First-principles data

We ran LAK ΔSCF on r²SCAN geometries on a Ga atom (with a share of the trapped electrons; neighbours O at 1.89, 1.94 and 1.95 Å; nearest metal Ga at 2.49 Å; 1.63 Å from the defect) at an O vacancy holding one H (charge -1; as H on metal; the missing O was bonded to 3 Ga; nearest metals Ga at 1.6 Å, Ga at 1.6 Å, Ga at 2.1 Å, Ga at 3.3 Å and Ga at 3.4 Å) in Ga2O3 in the amorphous phase (remark: not checked against measurements; a learned potential made the glass; metals trap two of the electrons, and in HSE06 such forms are almost never as stable as charge +1; without the cell's charged background, about 0.2 eV higher per unit of positive charge) and found that its Ga 2p chemical shift in binding energy, referenced to the average of all Ga sites in the defect-free film is -0.18 eV.

When a shorted capacitor of tetragonal (P4mm) BaTiO3 (001) between Ir-ended IrAl(001) electrodes (17 cation planes thick, ending in BaO, CsCl-type IrAl strained to fit the film, abrupt single-domain model) is calculated with RPBE on r²SCAN+rVV10 geometries (remark: the same calculation in r2SCAN+rVV10 missed its lab check; the electrode is strained by up to 6.2%; carriers spilled into the film in r2SCAN+rVV10, so barriers and fields reflect a pinned band edge, not the interface; includes any change in the interface's bonding), the ΔφBn on switching P from pointing toward the electrode to pointing away from it is -0.88 eV.

When the gas-phase dissociation benzotriazole⁻ → C6H4N3⁻ (SMILES c1ccc2c(c1)[N]N=N2) + H is calculated with ωB97M-V//ωB97X-D3(BJ) (remark: not checked against measurements; more diffuse functions might bind the anion more; the ion is at best metastable; a dipole-bound anion wouldn't show in this basis), the ΔE of dissociation at 0 K is 0.85 eV.

When the surface reaction CHC_ads → C2_ads + H_ads on single-crystal W(110) is calculated with r²SCAN+rVV10//rev-vdW-DF2 (remark: the same calculation in rev-vdW-DF2 missed its lab check), the ETS − EIS, with the adsorbed reactant as initial state is 1.04 eV.

When the etch step (*O)2SiF2 + HF(g) + iPrOH(g) → (*O)SiF3 + *OH + CH3(CH(CH3)(OH))(g) (HF breaking the Si-O back bond, with iPrOH as the proton's relay; once the site has reacted with 1 HF) on amorphous SiO2 surface with a coverage of 4.1 OH/nm² (at the Si that starts bonded to F at 1.57, F at 1.58, O at 1.60 and O at 1.61 Å, whose 1.61 Å bond breaks, 1.45 nm² cell) is calculated with RPBE//r²SCAN+rVV10 (remark: r2SCAN+rVV10 missed its lab check on barriers; one patch of a glass that a learned potential made; one site of one small amorphous model; the surface is metastable, as it has a lower form), the energy barrier from the adsorbed reactants to the transition state is 0.81 eV, the energy of the transition state with respect to the infinitely separated reactants is 0.45 eV, the reverse barrier from the adsorbed products is 0.81 eV and the overall reaction barrier, taken as the greatest climb from any state to a later one on the energy profile including desorption is 0.81 eV.

We ran r²SCAN with HSE06 band edges on W on Ga's site in GaAl7N8 [Cm] (an ordered alloy) (remark: a charge may not be stable) and found that its lowest stable charge state is -2 e.

We ran GGA-PBEsol on C40 tantalum disilicide (remark: not checked against measurements) and found that its a-axis Drude plasma energy squared is 10.4 eV² and its c-axis Drude plasma energy squared is 16.9 eV².

When the intermediate in the aqueous oxidation of the Si-Si bond of Si(OH)3-SiH3 (a cluster model of silicon) by HO2⁻ (4 further explicit waters, etchant at 1 mol/L, multistep oxidation; at this point: adduct) is calculated with B3LYP-D4/C-PCM, the Si-Si bond distance (bond to the leaving group) is 2.380 Å.

When Al on Au's site paired with interstitial Au in AuAl [P21/m] (lowest such form found, cell with β = 92°) is calculated with RPBE + dilute-defect thermodynamics (remark: not checked against measurements), the E_f^eff (300 °C, stoichiometric) is 1.73 eV, the effective formation energy at 300 °C with 0.2 at.% excess Al is 1.39 eV and the effective formation energy at 300 °C with 0.2 at.% excess Au is 2.29 eV.

We ran r²SCAN+rVV10 on the reaction Nb-O + H2O → Nb-OH + H-O of one molecule with one Nb-O bond in amorphous Nb2O5 (at one 2.05 Å bond picked as typical, with the attacked Nb bonded to 7 O, and the leaving O to 2 Nb at an angle of 110° to the bond) (remark: barely checked against measurements; a learned potential made the glass; other bonds change too; probably about 0.2 eV too low, to judge by coupled cluster on molecules; the search is unsure in glasses with a metal; the attacked bond doesn't fully break) and found that its energy of the transition state with respect to the separated reactants (free molecule and glass) is 0.61 eV.

When a vanadium substitutional on Al in zinc-blende aluminum arsenide [F-43m] is calculated with r²SCAN with HSE06 band edges (remark: less sure for a partly filled d or f shell; this method missed its lab check), the (0/+) thermodynamic transition level above the valence band edge is 0.14 eV, the (0/+) thermodynamic transition level below the conduction band edge is 1.95 eV, the (-/0) thermodynamic transition level above the valence band edge is 1.84 eV and the (-/0) thermodynamic transition level below the conduction band edge is 0.25 eV.

We ran r²SCAN on nitrogen substituting for oxygen in amorphous indium gallium zinc oxide (In:Ga:Zn = 4:2:3) (at an O site originally bonded to Ga at 1.88 Å, Zn at 2.05 Å, Zn at 2.06 Å, In at 2.41 Å, Fermi level at the conduction band minimum, against ½N2 and ½O2) (remark: a learned potential made the glass; not checked against measurements, and a related check on crystals missed; a single hole may be bound too weakly; one site in one model) and found that its defect formation energy E^f[X^q] for q = 0 is 4.55 eV.

We ran HSE06 on r²SCAN geometries on a Zn atom (bonded to 4 O; to 5 O without the defect; 3.92 Å from the defect) at an O vacancy holding one H (charge -1; as H on metal; the missing O was bonded to 1 In, 1 Ga and 2 Zn; nearest metals Ga at 1.9 Å, In at 2.2 Å, Zn at 2.2 Å, Zn at 2.7 Å and Zn at 3.6 Å) in amorphous InGaZnO4 (cooled at 270 K/ps) (remark: such values missed their lab check; a learned potential made the glass; it may ionize in a larger cell; metals trap two of the electrons, and in HSE06 such forms are almost never as stable as charge +1) and found that its nuclear quadrupole coupling constant C_Q of ⁶⁷Zn is 28.3 MHz.

When the aqueous cleavage of the As-O bond of As(OH)2-OAs(OH)2 (a cluster model of the native oxide of a III-V compound of As) by water (3 further explicit waters, in pure water, associative path) is calculated with PBE0-D3(BJ)/SMD//B3LYP-D4 (remark: this method missed its lab check), the overall free-energy barrier ΔG‡ (25 °C, largest climb from the reactants or any earlier minimum) is 78.4 kJ mol⁻¹ and the log10 k (Eyring, per bond, k in s⁻¹, 25 °C, pure water) is -0.9.

When a Ta substitutional on Hf in polar orthorhombic hafnium oxide [Pca2_1] (net spin 1 μB at charge 0 and 2 μB at charge -1) is calculated with DD-r²SCAN (remark: such values missed their lab check), the lattice relaxation energy in charge state 0, starting from the relaxed structure of charge state -1 is 0.94 eV, the electron–phonon coupling strength (Huang–Rhys factor) in charge state 0, from the geometry of charge state -1 is 16, the effective phonon energy ħΩ in charge state 0, along the 0/-1 configuration coordinate is 50 meV, the lattice relaxation energy in charge state -1, starting from the relaxed structure of charge state 0 is 0.87 eV, the electron–phonon coupling strength (Huang–Rhys factor) in charge state -1, from the geometry of charge state 0 is 16 and the effective phonon energy ħΩ in charge state -1, along the 0/-1 configuration coordinate is 48 meV.

When an O atom (in O3Ru; bonded to Ru) of reacted RuO4 (split into O2Ru (on Al and Ru) and 2 × O (on Al and Ru)) on bare RuAl(110) (coverage 1.00 per nm²) is calculated with r²SCAN ΔSCF on r²SCAN+rVV10 geometries (remark: not checked against measurements; other products may be lower), the O 1s binding energy plus the adsorbate-free surface's work function minus the 1s binding energy of O bonded to Ru in gaseous RuO4 is -5.37 eV, the O 1s binding-energy shift excluding final-state relaxation, relative to O bound to Ru in gaseous RuO4 and aligned to the vacuum level by adding the adsorbate-free work function is -1.79 eV and the core-hole screening part of the O 1s CLS relative to O bonded to Ru in an isolated RuO4 molecule, with the pre-adsorption surface work function added to the binding energy is -3.58 eV.